Calculated properties

compound & symmetry & method & result \\
\hline
Al$_4$InP$_4$N & R3m, rhombohedral & PET-MAD-S 1.6+D3(BJ) (machine-learned potential) & elastic stiffness coefficient c$_{44}$ 39.77 GPa; isotropic Poisson ratio (VRH) 0.316; H$_V$ (empirical estimate) 5.754 GPa; v$_L$ (polycrystal) 6.717 km/s; shear sound speed (polycrystalline) 3.484 km/s; Debye temperature (elastic) 434.5 K \\
Zr$_8$SeS$_3$ & Imm2, orthorhombic & r2SCAN & ΔE$_f$ -1.19 eV atom⁻¹ \\